Simulation summary

Tl5V3O12 [C2/c] by r2SCAN+U => ΔE_f -1.68 eV per atom
monoclinic iron(III) niobate [P2/c] by r2SCAN+U => rigidity modulus 79 GPa, E 210 GPa
BeGeP2 [Pna2_1] by r²SCAN => largest eigenvalue of κ_lat (r2SCAN, phonon BTE, T = 300 K) 53.48 W/(m K), lattice thermal conductivity enhancement on isotopic purification at 300 K (r2SCAN) 18.9 %
MnNiAs [P-62m] by r²SCAN => mass density 7.63 g/cm^3, formation energy ΔE_cp relative to the most competing phases 18 meV per atom, cohesion energy 3.98 eV per atom, total DOS at the Fermi energy 0.37 per eV per atom
Ag2HgCd2 [I4/mmm] by r2SCAN+rVV10 => mean atomic volume 19.1 A^3/atom
TmTh2Pt2AgSn3 [P3m1] by HSEsol => mass density 11.04 g/cm^3, formation energy ΔE_cp relative to the most competing phases 29 meV per atom
Ni4VO4(PO4)F2 [Cc] by Boltzmann equation in r2SCAN+U (remark: without scattering by spins) => κ_L,max/κ_L,min at 300 K from the r²SCAN+U phonon BTE 1.23, lowest directional κ_L at 300 K (r2SCAN+U, phonon BTE) 4.06 W/(m K), r2SCAN+U BTE lattice thermal conductivity κ_lat at 300 K, averaged over x, y and z 4.55 W/(m K)
CoSbS (cobalt antimony sulfide) [P2_13], (211) face, spin-restricted by r2SCAN+rVV10 (remark: may be polar) => γ_surf 1.48 J m-2
Sr3Nb3Mo4S14F3 [P-6], temperature: 300 by HSE06 => HSE06 lattice thermal conductivity κ_lat in the c direction at 300 K from the phonon Boltzmann equation 0.18 W/(m K)
TlSbO2 [C2/c] by r²SCAN => rigidity modulus 14 GPa, E 33 GPa
AgBr (silver bromide) [P4/nmm] by r2SCAN+rVV10, without spin-orbit coupling, over all directions => electron effective mass 0.23 m_0 [expt.: AgBr (Fm-3m): electron mass = 0.289 m_e]
TaMoCN [Pmm2] by r²SCAN => mean atomic volume 10.6 A^3/atom
Na3Li3ZnO4 [P6_3mc] by r²SCAN => mean atomic volume 10.7 A^3/atom
Pt3O4 (platinum(II,IV) oxide) [Pm-3n] by r²SCAN => mean atomic volume 12.6 A^3/atom
C18H5 [P2/m] by r2SCAN+rVV10 => ΔE_f 0.00 eV per atom
Hf6NbN7 [R-3] by r²SCAN => mean atomic volume 11.5 A^3/atom
Ca2V5O14 [P1] by r2SCAN+U => rigidity modulus 26 GPa, E 67 GPa
ZrBi3N [P2/m] by r²SCAN => mass density 9.23 g/cm^3, formation energy ΔE_cp relative to the most competing phases 52 meV per atom, cohesion energy 4.19 eV per atom, total DOS at the Fermi energy 0.20 per eV per atom
Pb6TiO8 [P2_1/c] by r²SCAN => mass density 8.01 g/cm^3, cohesion energy 4.58 eV per atom
Ac2Ge2O7 [P21/c], (101) surface by r²SCAN => γ_surf 0.87 J m-2
NaBiNiO4 [Pmc2_1] by a learned potential, at 300 K with vibrations, on a structure that the potential relaxed and DFT didn't => V(300 K) from an ML potential including phonons 11.78 A^3/atom
CeVO3 (cerium(III) vanadium(III) oxide) [P2_1/m] by r2SCAN+U (remark: the magnetic order is undecided) => magnetic moment per atom 0.09 μB/atom
Mg2GaO2(BO3) [C2/c] by r²SCAN => ΔE_f -2.63 eV per atom
Nb3TeIBr3Cl3 [P3m1] by r2SCAN+rVV10 => mass density 4.91 g/cm^3, formation energy ΔE_cp relative to the most competing phases -4 meV per atom, cohesion energy 4.20 eV per atom